Computed values

crystal  space group  system  method  remark  result
diffusion of Mg along the Rh(111)–α-Al2O3(0001) coincidence boundary, Al2O3 being Al-terminated  -  coincidence-site match of 3:1 surface cells, θ = 30°, Al2O3 strain -2.2%, -2.2%  GGA-PBEsol  the same calculation in r2SCAN missed its lab check; an idealized interface; the cell's two interfaces act on each other across the thin layer  substitutional Mg energy relative to the most stable Mg site there 0.00 eV; energy of substitutional Mg paired with an Rh-site vacancy, relative to the lowest-energy Mg state there 0.02 eV; interstitial or interstitialcy Mg defect energy, with the most stable Mg state there as zero 1.20 eV
H-passivated Si(111) (one H per top-layer Si) after substitution of Br for H at 7.8 nm⁻²  -  recoil ejection of SiBr from the surface, center-of-mass impulse on SiBr along the outward normal, with its Si atom 2.23 Å below the highest atom and 3 Si-Si bonds to the substrate, cell area 1.15 nm², T = 0 K  HSE06 on r2SCAN geometries  the same calculation in r2SCAN missed its lab check on differences between elements' cohesive energies  neutral SiBr removal energy at frozen geometry 6.12 eV
α-cristobalite SiO2(101) slab with single (Q3) silanols at a coverage of 4.9 nm⁻²  -  N atom (in CH6AlN2; bonded to 2 H and N, and to Si of the surface) of the adsorbed product of the step O-AlMe2* + N2H4 → O-AlMe(NHNH2)* + CH4 (earlier: AlMe3 monomer binds at O-H and loses Me as CH4), 0.61 nm⁻² coverage  r2SCAN ΔSCF on r2SCAN+rVV10 geometries  not checked against measurements; the product may have lower forms  N 1s core-level shift (CLS) from the line of N with bonds to 2 H and to N in gas-phase N2H4 1.17 eV; initial-state contribution to the N 1s core-level shift relative to N bonded to 2 H and N in gas-phase N2H4 2.66 eV; final-state contribution to the N 1s core-level shift relative to N bonded to 2 H and N in gas-phase N2H4 -1.49 eV
a-In–Ga–Zn–O with cation ratio In:Ga:Zn = 1:4:1  -  O atom (bonded to 3 Ga at 1.88 to 2.00 Å), quenched sample no. 4, free of defects  r²SCAN  such values missed their lab check; a learned potential made the glass; the sign means little, as η is near 1  electric quadrupole coupling constant C_Q of the O-17 nucleus 3.17 MHz; electric field gradient asymmetry parameter 1
the aqueous equilibrium [Ti(H2O)6]³⁺ + C4H4O6²⁻ ⇌ [Ti(C4H4O6)(H2O)4]⁺ + 2 H2O  -  ligand, in any protonation state: L-tartrate  PBE0-D3(BJ)/SMD//B3LYP-D4 with no outer waters  the same calculation in ωB97M-V/SMD missed its lab check; the method's mean absolute error on like measurements is 10.0 log units  log10 of the association constant at 25 °C 21.2
inward hopping of O at the Ru (10-11) facet  -  weakest-bound of 3 O adatoms per supercell (4.5 atoms/nm²), from its preferred subsurface site in the top 2.15 Å to its preferred site 2.15 to 4.3 Å below the surface, others still adsorbed  rev-vdW-DF2 + harmonic transition-state theory  not checked against measurements  rate constant at 200 °C expressed as log₁₀(k/s⁻¹) -14.8; rate constant at 300 °C expressed as log₁₀(k/s⁻¹) -9.9; rate constant at 400 °C expressed as log₁₀(k/s⁻¹) -6.5
(100) face of germanium in the 2×1 reconstruction, with each dimer passivated by one OH and one H and OH confined to one side of the row  -  etch step (*Ge)2(*GeH)Ge(OH) + HCl(g) → (*Ge)2(*GeH)GeCl + H2O(g) (HCl replacing OH), the Ge whose 1.80 Å bond is severed, initially bonded to O (1.80 Å) and Ge (2.44, 2.45, 2.52 Å), simulation cell of 1.28 nm²  transition-state theory on r2SCAN+rVV10  this method missed its lab check on barriers; a higher saddle may lie on the way; a proton is already shared or passed in the adsorbed state; the saddle covers only a later part of the step  decadic logarithm of the barrier-crossing rate constant in s⁻¹ from the adsorbed state at 25 °C 9.4; decadic logarithm of the barrier-crossing rate constant in s⁻¹ from the adsorbed state at 250 °C 10.9; decadic logarithm of the barrier-crossing rate constant in s⁻¹ from the adsorbed state at 600 °C 11.8
the reaction SiH4* → SiH3* + H* on Co/Si-terminated CoSi(100) precovered with 3.4 CO per nm²  -  1.17 nm² cell  RPBE//rev-vdW-DF2  it may split as it lands  Ea from the adsorbed reactant 0.23 eV
H diffusion along the coincidence interface of Cu(111) with β-Si3N4(0001)  -  matched at 9:1 surface cells, rotated by 0°, Si3N4 strained by -0.3% and -0.3%  r²SCAN  this method missed its lab check; an idealized interface  migration activation energy Em of the H interstitial along [-101] 0.66 eV; migration activation energy Em of the H interstitial along [1-21] 0.66 eV
α-Al2O3  R-3c  C on Al's site, charge -1  GGA-PBEsol  -  d(C–O) to the closest O atom 1.28 Å; spring constant for stretching between carbon and the closest oxygen atom 34.2 eV/Å²; 2nd shortest C-O interatomic distance around C 1.97 Å; k_stretch(C–O) for the 2nd closest O atom to C -0.6 eV/Å²; 3rd shortest C–O interatomic distance 2.17 Å; C–O bond-stretching force constant k (3rd closest O atom) 0.3 eV/Å²
gaseous imidazole  -  -  binary-encounter-Bethe (BEB) theory on G0W0 levels//ωB97X-D3(BJ)  not checked against measurements  ⟨σ_ion v⟩ for Maxwellian electrons at kT_e = 2 eV 3.7e-16 m³/s; ⟨σ_ion v⟩ for Maxwellian electrons at kT_e = 3 eV 2.6e-15 m³/s; ⟨σ_ion v⟩ for Maxwellian electrons at kT_e = 5 eV 1.5e-14 m³/s; ⟨σ_ion v⟩ for Maxwellian electrons at kT_e = 10 eV 7.6e-14 m³/s
Nb(110) clean surface  -  reaction Ti(NMe2)4 → Ti(NMe2)3* + NMe2* (dissociative adsorption), lateral cell area of 1.23 nm²  RPBE//r2SCAN+rVV10  not checked against measurements  E(product, best site found) − E(separated reactants) -0.21 eV
zinc-blende ZnSe  -  point defect Sc_Zn  HSE06 + a hydrogenic model with r2SCAN's band mass  less sure for a partly filled d or f shell; the host's gap may be too narrow; this method missed its lab check  (0/+1) defect level above the top of the valence band 2.40 eV; (0/+1) defect level below the bottom of the conduction band 0.02 eV
gas-phase reaction CH2CCHCHCHCCH → CHCCHCHCHCCH + H  -  -  ωB97M(2)//PBE0-D3(BJ)  -  heat of reaction, ΔH, at 298 K 341.7 kJ/mol
rock-salt magnesium oxide  -  (B_Mg–H_i) defect complex, charge +1, spin 1/2, about Cs symmetry, nucleus: O with 1 B at 1.47 Å and 4 Mg at 2.12 to 2.24 Å, 1.47 Å from the atom with the most spin  r2SCAN on HSE06 geometries  this charge is never the stable one; in a test radical the isotropic part was over 25% off the all-electron value  isotropic part of the ¹⁷O hyperfine tensor -22.3 MHz; anisotropic part b of the ¹⁷O hyperfine interaction (A∥ = a_iso + 2b) -5.31 MHz
cubic rocksalt (B1) ZnO with sodium and scandium substituting 8.33% and 8.33% of the cations, respectively  -  zero external stress, random alloy modelled by one Zn40Na4Sc4O48 SQS  LDA  not checked against measurements  a-axis lattice parameter 4.247 Å